Computed values

Compound, Theory, Equivalent oxide thickness [nm]
gate stack of 3.2 nm HfO2 on 1.4 nm SiO2 with isolated Zr dopants in the HfO2, GGA-PBEsol, 2.12